Calculated properties

Q: What does HISS give for C on Si's site near the interface of SiO2 on the polar faces of 4H-SiC (model 3) (5.8 Å into the 4H-SiC from interface 1, the Si face, (0001), of 4H-SiC against SiO2, at a site bonded to 4 C) (remark: one site in one model; shallow levels aren't counted)?
A: The stable net charge throughout the forbidden gap of the 4H polytype of SiC is 0.00 e.

Task: estimate the rev-vdW-DF2 result for the reaction Ti(CH3)2Cp2* + H* → Ti(CH3)2(Cp)* + CpH* on Si/Ti-terminated C54-TiSi2(131) (axes a < b < c) (remark: this method missed its lab check; the path may rise further; only an estimate, as no saddle converged).
Answer: barrier height from the separately adsorbed reactants 0.51 eV

Q: What does rev-vdW-DF2 give for the bond-breaking step HCOOH* → HCOO* + hydrogen adatom on ruthenium (0001) with a preadsorbed PF3 density of 2.9 nm⁻² (1.02 nm² cell)?
A: The dTS(O-H), breaking bond is 1.43 Å, the imaginary frequency of the transition state (magnitude, rigid slab) is 859 cm⁻¹, the transition-state net Bader charge of the adsorbate is -0.40 e and the zero-point vibrational energy correction to the forward reaction barrier is -0.20 eV.

Task: estimate the LAK on r2SCAN geometries result for a Zn atom (bonded to 4 O; to 5 O without the defect; 2.47 Å from the defect) at an O vacancy holding one H (charge -1; as H on metal; the missing O was bonded to 2 In and 2 Zn; nearest metals Zn at 1.7 Å, Zn at 1.9 Å, In at 2.4 Å, Zn at 2.5 Å and Ga at 3.2 Å) in a-InGaZnO (In:Ga:Zn = 3:1:1) (remark: such values missed their lab check; a learned potential made the glass; it may ionize in a larger cell; metals trap two of the electrons, and in HSE06 such forms are almost never as stable as charge +1; includes a lasting rearrangement of the glass).
Answer: ⁶⁷Zn quadrupolar coupling constant C_Q 9.1 MHz

Q: What does r2SCAN with HSE06 band edges give for interstitial P in ScAl7N8 (Cm) (an ordered alloy, in the growth that favours it most, with chemical potentials relative to the elements of -0.12 eV for P) (remark: a lower state may be missing; not converged with the cell's size; the host itself is unstable; the chemical potentials are unsure; not checked against measurements)?
A: The defect formation energy ΔHD,q (q = -1, EF = EV) is 9.29 eV.

Q: What does DD-r2SCAN give for Be on Al's site next to a vacancy of N in wurtzite AlN (P63mc) (net spin 0 μB at charge +2 and 1 μB at charge +1) (remark: such values missed their lab check)?
A: The vertical emission energy for radiative electron capture at charge state +2 is 3.24 eV, the Franck-Condon photoionization energy for electron release from charge +1 is 5.94 eV, the vertical optical emission energy, defect to valence band, charge +1 before capture is 0.71 eV and the vertical valence-band-to-defect transition energy, initial charge +2 is 3.40 eV.

Q: What does DD-PBE0 on HSE06 geometries give for the (F_O–F_O) defect complex in theta-Al2O3 (charge -1, spin 1/2, on the O site with 3 Al at a mean 1.83 Å and the O site with 3 Al at a mean 1.79 Å, about C1 symmetry, nucleus: Al with 5 O at 1.88 to 2.04 Å, 2.86 Å from the atom with the most spin) (remark: the isotropic part lacks core polarization)?
A: The isotropic component of the aluminum-27 hyperfine interaction is 558 MHz and the axial part b of the aluminum-27 hyperfine interaction (A∥ = A_iso + 2b) is 20.8 MHz.

Q: What does r2SCAN+rVV10 give for the band of the antisymmetric Zn-O stretch of O bonded to Mo and three Zn (mixed with the antisymmetric Mo-O stretch of O bonded to Mo and three Zn; the higher in wavenumber of 2 such; one mode per cell) at the reacting site after the step MoO2Cl2 → MoO2Cl* + Cl* on clean (10-10) facet of wurtzite ZnO (1.3 nm² cell) (remark: the product may have lower forms)?
A: The d_avg of the bonds involved in the stretching mode is 2.036 Å and the longitudinal Cartesian force constant between the bonded atoms is 3.8 eV/Å².

Task: estimate the r2SCAN+rVV10 result for the reaction Sb(CH3)3(g) → Sb(CH3)2* + CH3* (dissociative adsorption) at the two atoms of one dimer (bare As and bare As) on clean GaAs(001) beta2(2x4) (the dimer is a top one, 2.55 nm² cell) (remark: not checked against measurements; the adsorbed state is at another site).
Answer: adsorption energy before reaction (negative if bound) -1.21 eV

Task: estimate the RPBE//r2SCAN+rVV10 result for the reaction N(surface) + 3/2 F2(g) → 3 F(surface) + 1/2 N2(g) on initially clean NbN(100) with 7.7 nm⁻² of N replaced, each by 3 F (0.78 nm² cell) (remark: not checked against measurements; a rebuilt layer, which a real surface needn't reach; r2SCAN+rVV10's magnetism here may be an artefact; the slab may be too thin).
Answer: average reaction energy from zero to this coverage -9.82 eV

Task: estimate the r2SCAN with semicore states result for an In atom (bonded to 5 O at 2.09 to 2.22 Å) (the lower in coupling of 2 such) in amorphous ternary oxide containing indium and gallium in a mole ratio of 3 to 1 (defect-free, quenched sample 6) (remark: such values missed their lab check, which had only other elements; a learned potential made the glass).
Answer: ¹¹⁵In NQCC (C_Q) 166 MHz

Task: estimate the r2SCAN meta-GGA result for an extra Mg atom in amorphous Zr41Si11N48 (relaxed from the largest voids, mean over sites) (remark: a learned potential made the glass).
Answer: net atomic charge of Mg at its resting site from Bader analysis 1.61 e, Bader volume of Mg at its equilibrium site 6.0 Å3, m_Mg at the local minimum 0 μB and minimum interatomic distance to Mg at its resting site 2.06 Å

Task: estimate the HSE06 hybrid DFT result for Ni on Ti's site in rutile TiO2 (P42/mnm) (charge +1, spin 1/2, about C1 symmetry, nucleus: O with 1 Ni at 1.88 Å and 2 Ti at 1.90 to 2.07 Å, 2.62 Å from the atom with the most spin) (remark: this charge is never the stable one; the ground state is unsure).
Answer: ¹⁷O isotropic hyperfine coupling constant -5.74 MHz, electron–nuclear dipolar coupling constant T for ¹⁷O (A∥ = A_iso + 2T) -4.60 MHz, oxygen-17 quadrupole coupling constant (QCC) -7.29 MHz, electric field gradient asymmetry parameter 0.33, ∫(ρ↑ − ρ↓) dV over the atom's Voronoi cell 0.022 electrons and PAW-sphere s spin population of the atom 0.001 electrons

Task: estimate the harmonic transition-state theory on rev-vdW-DF2 result for the reaction MoH2Cp2* → MoH2(cyclo[CCHCHCHCH])(Cp)* + H* on Si-terminated tetragonal MoSi2(112) precovered with 19.4 Mo per nm² (1.65 nm² cell) (remark: this method missed its lab check on clean surfaces' barriers; may be too fast, as any rise to the separated fragments isn't counted).
Answer: common logarithm of the reaction probability per molecule striking the surface from the gas at 300 °C 0.0

Task: estimate the HSE06 hybrid DFT result for Sc on Mg's site next to Ti on Mg's site in MgO (Fm-3m) (charge 0, spin 3/2, about C2v symmetry, nucleus: O with 4 Mg at 2.01 to 2.14 Å, 1 Sc at 2.12 Å and 1 Ti at 2.17 Å, 2.17 Å from the atom with the most spin, mean of 2 alike).
Answer: integrated p spin density inside the atomic PAW sphere 0.011 electrons

Q: What does optB88-vdW//rev-vdW-DF2 give for Al(C2H5)2 adsorbed on Al-terminated Ni2Al3(10-11) (remark: the same calculation in rev-vdW-DF2 missed its lab check)?
A: The formation energy E_f with respect to solid aluminum and gaseous CH4 and H2 is 1.63 eV.

Q: What does r2SCAN+rVV10 on r2SCAN geometries give for a single interstitial Zn atom in a-ZrSiO4 (charge +2, mean over cells) (remark: not checked against measurements; a learned potential made the glass)?
A: The ΔE‡ for 10 Å migration from the lowest-energy site is 1.70 eV.

Task: estimate the r2SCAN molecular dynamics result for the recoil ejection of HfF from the surface of fluorinated m-HfO2(001) with 7.6 bridging F nm⁻², plus 0.9 nm⁻² O → 2 F replacements (kick along the outward normal to the group HfF as a whole with ligands that it shared with its neighbours, which has 5 Hf-O, 1 Hf-F and 1 F-Hf bonds to the surface and whose Hf lies 2.23 Å below the highest atom, 1.06 nm² cell at 0 K, one trajectory after a recoil of 27.05 eV, the departing fragment being the kicked atoms with any ligands that hung on them, less any that have broken away).
Answer: rise of the departing fragment at 87.99 fs 3.54 Å, rise of the departing fragment at 104.06 fs 4.01 Å, rise of the departing fragment at 124.35 fs 4.52 Å, rise of the departing fragment at 146.35 fs 5.03 Å, rise of the departing fragment at 167.07 fs 5.52 Å and rise of the departing fragment at 191.78 fs 6.03 Å

Task: estimate the PBEsol (partly with r2SCAN force constants) + T-matrix and Boltzmann transport result for P_Al in B3 AlSb (charge +1, 1 unpaired electron, no free-carrier scattering, 1e20 defects/cm³, 300 K, relaxation-time approximation) (remark: the same calculation in r2SCAN missed its lab check on dopants that give free carriers; the defect's scattering is probably a little low; leaves out scattering by the defect's spin or reorientation; from a small supercell, whose images affect the defect strongly).
Answer: cut-off frequency below which phonon modes account for 50% of the lattice heat conduction 1.1 THz and cutoff phonon mean free path for 50% accumulation of κ_lat 260 nm

Q: What does rev-vdW-DF2 give for the reaction Sc(N(CH3)2)3* → Sc(N(CH3)2)2* + N(CH3)2* on Sc/Si-terminated ScSi(010) (axes c < a < b)?
A: The dTS(Sc-N), breaking bond is 4.00 Å, the imaginary frequency of the transition state (magnitude, rigid slab) is 42 cm⁻¹, the transition-state net Bader charge of the adsorbate is -0.80 e and the zero-point vibrational energy correction to the forward reaction barrier is -0.05 eV.

Q: What does PBEsol on r2SCAN geometries give for Hf diffusion via vacancies in Mo3Si (Pm-3n, #223) (on Mo's site, paired with a vacancy of Mo) (remark: the same calculation in r2SCAN missed its lab check)?
A: The activation energy of diffusion at a fixed vacancy concentration is 3.07 eV.

Task: estimate the r2SCAN with semicore states result for an O atom (bonded to 2 Ga and 2 Zn at 1.86 to 2.11 Å) in amorphous ternary oxide containing gallium and zinc in a mole ratio of 1 to 1 (defect-free, quenched sample 3) (remark: such values missed their lab check; a learned potential made the glass).
Answer: nuclear quadrupole coupling constant C_Q of ¹⁷O 2.93 MHz

Q: What does rev-vdW-DF2//r2SCAN+rVV10 give for the removal of one surface atom as SiF(g) on OH-covered Si(111), one OH per surface Si, after OH→F exchange of 5.2 groups per nm² (1.15 nm² cell) (remark: not checked against measurements; an upper bound)?
A: The energy required for removal at the least strongly held site found, any ligands being taken from the surface is 5.46 eV.

Q: What does HISS give for a Si dangling bond backed by two Si and one O, with the dangling-bond Si swapped for As, near the HfO2 interface on Si(001) (0.5 Å into the Si from interface 1, the upper (001) face of Si against HfO2) (remark: one site in one model; the same calculation in HSE06 missed its lab check)?
A: The defect level (0/-2) above EV of silicon is 1.18 eV.

Q: What does HSE06 on r2SCAN geometries give for a single interstitial Ru atom in a-Y2O3 (charge +2, Fermi level at mid-gap, mean over cells' lowest sites) (remark: not checked against measurements; a learned potential made the glass; the glass settled further in some cells)?
A: The solution energy relative to a free Ru atom is -3.83 eV.

Q: What does PBEsol ΔSCF on r2SCAN+rVV10 geometries give for a surface Zr atom (bonded to 6 O, and to Br of the adsorbate; 1.5 Å below the adsorbate-free surface's top heavy atom; one of 2 alike) beside intact adsorbed HfBr4 on OH-terminated m-ZrO2(-111) (4.5 bridging OH nm⁻²) (coverage 0.75 per nm²) (remark: its lab check passed, but had no case like this; a bond of the surface opens; less sure for a transition metal in a compound)?
A: The Zr 3d5/2 binding energy shift relative to the substrate peak is 0.10 eV.

Q: What does RPBE on r2SCAN geometries give for a single interstitial B atom in a-Ni60Nb40 (relaxed from the largest voids, mean over sites) (remark: the same calculation in r2SCAN missed its lab check; a learned potential made the glass; single hops understate the barrier to diffusion)?
A: The migration barrier of the lowest-energy single hop, relative to its starting site is 0.94 eV.

Q: What does r2SCAN with HSE06 band edges give for Ta_i in bixbyite Sc2O3 (remark: a lower state may be missing; spin-orbit coupling matters here, and is left out; less sure for a partly filled d or f shell; an unsure finite-size correction; a charge may not be stable; the host's gap may be too narrow)?
A: The E(4+/3+) - E_VBM is 3.19 eV, the E_CBM - E(4+/3+) is 2.51 eV, the E(3+/2+) - E_VBM is 3.35 eV and the E_CBM - E(3+/2+) is 2.34 eV.

Q: What does r2SCAN+rVV10 give for a polar o-phase (Pca21) Hf0.5Zr0.5O2 (111) layer between two grounded Pt (111) contacts (6 cation planes thick, ordered alloy, fcc Pt strained to fit the film, abrupt single-domain model, polarization counted from cubic fluorite, with La in place of all the outermost cations and 1/2 O removed for each outermost cation at its top interface, polarized toward the top interface, planes counted from the interface that the polarization points away from) (remark: not checked against measurements; an electrode reconstructed)?
A: The out-of-plane polar cation–anion displacement in cation layer 1 is 0.14 Å, the out-of-plane polar cation–anion displacement in cation layer 2 is 0.19 Å, the out-of-plane polar cation–anion displacement in cation layer 3 is 0.19 Å, the out-of-plane polar cation–anion displacement in cation layer 4 is 0.18 Å and the out-of-plane polar cation–anion displacement in cation layer 5 is 0.20 Å.

Task: estimate the DFT-LDA result for Al-doped m-ZrO2 (P21/c, 12.5% cation substitution, 3.12% of O sites vacant for charge compensation, dopants filling successive cation planes normal to the polar-phase c axis) (stress-free, Zr28Al4O62 cell) (remark: not checked against measurements; the monoclinic phase is strongly distorted).
Answer: smallest pseudocubic lattice constant 5.065 Å, intermediate edge length of the pseudocubic cell 5.095 Å and longest pseudocubic lattice parameter 5.267 Å

Task: estimate the r2SCAN+rVV10 on rescaled rev-vdW-DF2 geometries result for Sb_Ta in ε-TaN(10-11) (N termination, site depth 3.3 Å) (remark: the same calculation in rev-vdW-DF2 missed its lab check on pure metals).
Answer: formation energy of substitutional Sb at the Ta site relative to SbH3(g) − 3/2 H2(g) and Ta(s) 3.74 eV

Q: What does HSE06 on r2SCAN geometries give for a Zn atom (bonded to 4 O; 3.94 Å from the defect) at an O vacancy holding one H (charge +1; as H on metal; the missing O was bonded to 1 Ga and 3 Zn; nearest metals Ga at 1.7 Å, Zn at 2.0 Å, Zn at 2.3 Å, Zn at 2.4 Å and Zn at 3.4 Å) in amorphous ternary oxide containing gallium and zinc in a mole ratio of 1 to 5 (remark: such values missed their lab check; a learned potential made the glass)?
A: The ⁶⁷Zn quadrupolar coupling constant C_Q is -20.0 MHz.